Simulation summary

| Compound | System | Functional | Remark | Log10 of the net rate per site in s⁻¹, ignoring competing reactions (150 °C) | Log10 of the net rate per site in s⁻¹, ignoring competing reactions (250 °C) | Log10 of the net rate per site in s⁻¹, ignoring competing reactions (350 °C) |
|---|---|---|---|---|---|---|
| bare TiN(100) | reaction [C4H9S]* + Mo(CO)6 → [C4H9S]Mo(CO)5* + CO at a full inhibitor layer of butanethiol (bound by BuSH → C4H9S* + ½ H2; 5.6 per nm²), less one molecule per cell,, 1.78 nm² cell, gas at 10 Pa | transition-state theory on rev-vdW-DF2//r²SCAN+rVV10 | not checked against measurements; an unconfirmed saddle; the reference layer relaxed to a lower form; with estimated vibrations | -32.5 | -26.6 | -22.7 |
| model SiOCH: methylated a-SiO₂, 2.8 Si-CH₃ nm⁻², 1.4 OH nm⁻² | reaction O-H* + SiH(NMe2)3 → O-SiH(NMe2)2* + HNMe2 (SiH(NMe2)3 = tris(dimethylamino)silane) at a full inhibitor layer of (dimethylamino)trimethylsilane (bound by SiMe3(NMe2) + H* → SiC3H9* + C2H7N; 0.7 per nm²), 1.45 nm² surface unit cell, gas-phase pressure of 10 Pa | transition-state theory on optB88-vdW//r²SCAN+rVV10 | not checked against measurements; one patch of a glass that a learned potential made; the slab may have a lower form; with estimated vibrations | -17.1 | -14.5 | -12.6 |
| amorphous HfO2 with 6.7 OH per nm² | reaction [C4H9S]* + GaMe3 → Me* + [C4H9S]GaMe2 (GaMe3 = trimethylgallium) at a full inhibitor layer of butanethiol (bound by BuSH + OH* → C4H9S* + H2O; 3.3 per nm²), less one molecule per cell,, 1.19 nm² cell, gas at 10 Pa | transition-state theory on optB88-vdW//r²SCAN+rVV10 | not checked against measurements; no saddle was found; one patch of a glass that a learned potential made; the products lie above the transition state; with estimated vibrations | -16.0 | -11.8 | -9.0 |
| clean Ru(0001) surface | reaction Ru(acac)3 → Ru(acac)2* + acac* (Ru(acac)3 = tris(acetylacetonato)ruthenium) at a full inhibitor layer of butanethiol (bound by BuSH → C4H9S* + ½ H2; 5.7 per nm²), 1.57 nm² surface unit cell, gas-phase pressure of 10 Pa | transition-state theory on optB88-vdW//r²SCAN+rVV10 | not checked against measurements; a surface atom is drawn up, over an unknown barrier; from a constrained structure, not a true saddle; the final products' energy is unknown; with estimated vibrations | -73.5 | -60.9 | -52.2 |
| clean W(110) surface | reaction HfCp(OMe)3 → C8H13HfO3* + H* (by C-H scission; HfCp(OMe)3 = (cyclopentadienyl)trimethoxohafnium) at a full inhibitor layer of aniline (bound by aniline → C6H6N* + ½ H2; 2.7 per nm²), 1.48 nm² surface unit cell, gas-phase pressure of 10 Pa | transition-state theory on optB88-vdW//r²SCAN+rVV10 | not checked against measurements; assumes that the H is carried off; with estimated vibrations | -8.9 | -8.6 | -8.4 |